Computed values

Calculations on TiNi9Ga2 (space group P4/mmm) with r²SCAN (remark: metallic, and in good metals electrons carry most of the heat) yield a bulk over shear modulus of 2.15, a longitudinal sound speed of 6.16 km/s, a transverse sound speed of 3.30 km/s, a mean sound speed of 3.68 km/s, a Debye temperature of 491 K and a minimum lattice thermal conductivity of 1.4 W/(m K).
With r²SCAN, we obtain for hexagonal Zr6MnBi2 (space group P-62m) (remark: metallic, and in good metals electrons carry most of the heat) a bulk over shear modulus of 1.93, a longitudinal sound speed of 4.50 km/s, a transverse sound speed of 2.49 km/s, a mean sound speed of 2.77 km/s, a Debye temperature of 292 K and a minimum lattice thermal conductivity of 0.66 W/(m K).
With r²SCAN, we obtain for tetragonal CaYPd2 (space group P4/mmm) (remark: metallic, and in good metals electrons carry most of the heat) a bulk over shear modulus of 2.55, a longitudinal sound speed of 4.24 km/s, a transverse sound speed of 2.15 km/s, a mean sound speed of 2.41 km/s, a Debye temperature of 259 K and a minimum lattice thermal conductivity of 0.62 W/(m K).
With r²SCAN, we obtain for Ni2InAl (space group P4/mmm) (remark: metallic, and in good metals electrons carry most of the heat) a bulk over shear modulus of 2.44, a longitudinal sound speed of 5.42 km/s, a transverse sound speed of 2.79 km/s, a mean sound speed of 3.12 km/s, a Debye temperature of 391 K and a minimum lattice thermal conductivity of 1.1 W/(m K).
With r²SCAN, we obtain for PuNi3-type NdIr3 (remark: metallic, and in good metals electrons carry most of the heat) a bulk over shear modulus of 3.51, a longitudinal sound speed of 4.21 km/s, a transverse sound speed of 1.91 km/s, a mean sound speed of 2.16 km/s, a Debye temperature of 244 K and a minimum lattice thermal conductivity of 0.65 W/(m K).
Calculations on monoclinic C8H10 (space group P2_1/c) with r²SCAN+rVV10 yield a bulk over shear modulus of 1.88, a longitudinal sound speed of 3.81 km/s, a transverse sound speed of 2.13 km/s, a mean sound speed of 2.37 km/s, a Debye temperature of 347 K and a minimum lattice thermal conductivity of 1.1 W/(m K).
With r²SCAN, we obtain for tetragonal HfZr3Rh4 (space group P4/mmm) (remark: metallic, and in good metals electrons carry most of the heat) a bulk over shear modulus of 8.96, a longitudinal sound speed of 4.47 km/s, a transverse sound speed of 1.39 km/s, a mean sound speed of 1.59 km/s, a Debye temperature of 182 K and a minimum lattice thermal conductivity of 0.60 W/(m K).
Calculations on orthorhombic Mg2Pd5As (space group Pbam) with r²SCAN (remark: metallic, and in good metals electrons carry most of the heat) yield a bulk over shear modulus of 3.27, a longitudinal sound speed of 4.64 km/s, a transverse sound speed of 2.16 km/s, a mean sound speed of 2.43 km/s, a Debye temperature of 293 K and a minimum lattice thermal conductivity of 0.81 W/(m K).
Calculations on monoclinic CaTiV(PO4)3 (space group Cc) with r²SCAN+U yield a bulk over shear modulus of 2.29, a longitudinal sound speed of 8.41 km/s, a transverse sound speed of 4.42 km/s, a mean sound speed of 4.94 km/s, a Debye temperature of 629 K and a minimum lattice thermal conductivity of 1.8 W/(m K).
Calculations on LaAu2Zn2 (space group I4/mmm) with r²SCAN (remark: metallic, and in good metals electrons carry most of the heat) yield a bulk over shear modulus of 5.36, a longitudinal sound speed of 3.32 km/s, a transverse sound speed of 1.28 km/s, a mean sound speed of 1.45 km/s, a Debye temperature of 157 K and a minimum lattice thermal conductivity of 0.43 W/(m K).
With r²SCAN, we obtain for tetragonal W2CrIr9 (space group P4/mmm) (remark: metallic, and in good metals electrons carry most of the heat) a bulk over shear modulus of 1.51, a longitudinal sound speed of 5.57 km/s, a transverse sound speed of 3.30 km/s, a mean sound speed of 3.65 km/s, a Debye temperature of 448 K and a minimum lattice thermal conductivity of 1.1 W/(m K).
Calculations on Mn2Ga2Ge (space group C2/m) with r²SCAN (remark: metallic, and in good metals electrons carry most of the heat) yield a bulk over shear modulus of 1.48, a longitudinal sound speed of 4.44 km/s, a transverse sound speed of 2.65 km/s, a mean sound speed of 2.93 km/s, a Debye temperature of 348 K and a minimum lattice thermal conductivity of 0.86 W/(m K).
Calculations on MgZr4InN2 (space group P-6m2) with r²SCAN (remark: metallic, and in good metals electrons carry most of the heat) yield a bulk over shear modulus of 1.62, a longitudinal sound speed of 5.93 km/s, a transverse sound speed of 3.45 km/s, a mean sound speed of 3.83 km/s, a Debye temperature of 437 K and a minimum lattice thermal conductivity of 1.0 W/(m K).
With r²SCAN, we obtain for cubic Nb6FePt (space group Pm-3) (remark: metallic, and in good metals electrons carry most of the heat) a bulk over shear modulus of 2.11, a longitudinal sound speed of 5.70 km/s, a transverse sound speed of 3.07 km/s, a mean sound speed of 3.43 km/s, a Debye temperature of 397 K and a minimum lattice thermal conductivity of 1.0 W/(m K).
Calculations on hexagonal NbVSe4 (space group P-6m2) with r²SCAN+rVV10 (remark: metallic, and in good metals electrons carry most of the heat) yield a bulk over shear modulus of 1.79, a longitudinal sound speed of 3.58 km/s, a transverse sound speed of 2.03 km/s, a mean sound speed of 2.25 km/s, a Debye temperature of 241 K and a minimum lattice thermal conductivity of 0.55 W/(m K).
With r²SCAN, we obtain for hexagonal Sr2ZnGe2Si (space group P6_3/mmc) (remark: metallic, and in good metals electrons carry most of the heat) a bulk over shear modulus of 1.40, a longitudinal sound speed of 4.72 km/s, a transverse sound speed of 2.86 km/s, a mean sound speed of 3.16 km/s, a Debye temperature of 324 K and a minimum lattice thermal conductivity of 0.69 W/(m K).
Calculations on Sr3Zn8 (space group Immm) with r²SCAN (remark: metallic, and in good metals electrons carry most of the heat) yield a bulk over shear modulus of 2.35, a longitudinal sound speed of 3.70 km/s, a transverse sound speed of 1.93 km/s, a mean sound speed of 2.16 km/s, a Debye temperature of 227 K and a minimum lattice thermal conductivity of 0.52 W/(m K).
With r²SCAN, we obtain for Ga3VO7 (space group R3m) a bulk over shear modulus of 2.62, a longitudinal sound speed of 6.98 km/s, a transverse sound speed of 3.51 km/s, a mean sound speed of 3.93 km/s, a Debye temperature of 513 K and a minimum lattice thermal conductivity of 1.5 W/(m K).
With r²SCAN, we obtain for orthorhombic HoSeF (space group Pnma) a bulk over shear modulus of 2.64, a longitudinal sound speed of 4.24 km/s, a transverse sound speed of 2.13 km/s, a mean sound speed of 2.39 km/s, a Debye temperature of 257 K and a minimum lattice thermal conductivity of 0.62 W/(m K).
Calculations on U3Pt4 (space group R-3) with r²SCAN (remark: metallic, and in good metals electrons carry most of the heat) yield a bulk over shear modulus of 5.02, a longitudinal sound speed of 3.04 km/s, a transverse sound speed of 1.21 km/s, a mean sound speed of 1.37 km/s, a Debye temperature of 147 K and a minimum lattice thermal conductivity of 0.40 W/(m K).
With r²SCAN+rVV10, we obtain for monoclinic P2Te (space group C2/m) (remark: metallic, and in good metals electrons carry most of the heat) a bulk over shear modulus of 2.01, a longitudinal sound speed of 3.42 km/s, a transverse sound speed of 1.87 km/s, a mean sound speed of 2.08 km/s, a Debye temperature of 215 K and a minimum lattice thermal conductivity of 0.48 W/(m K).
Calculations on orthorhombic Ta4CoC2 (space group Cmcm) with r²SCAN (remark: metallic, and in good metals electrons carry most of the heat) yield a bulk over shear modulus of 1.95, a longitudinal sound speed of 5.58 km/s, a transverse sound speed of 3.08 km/s, a mean sound speed of 3.43 km/s, a Debye temperature of 432 K and a minimum lattice thermal conductivity of 1.2 W/(m K).
With r²SCAN, we obtain for tetragonal TmCoC (space group P4_2/mmc) (remark: metallic, and in good metals electrons carry most of the heat) a bulk over shear modulus of 2.04, a longitudinal sound speed of 5.12 km/s, a transverse sound speed of 2.79 km/s, a mean sound speed of 3.11 km/s, a Debye temperature of 379 K and a minimum lattice thermal conductivity of 1.0 W/(m K).
With r²SCAN+rVV10, we obtain for triclinic C10H8CdClN3O2 (space group P-1) a bulk over shear modulus of 2.89, a longitudinal sound speed of 2.82 km/s, a transverse sound speed of 1.37 km/s, a mean sound speed of 1.54 km/s, a Debye temperature of 207 K and a minimum lattice thermal conductivity of 0.63 W/(m K).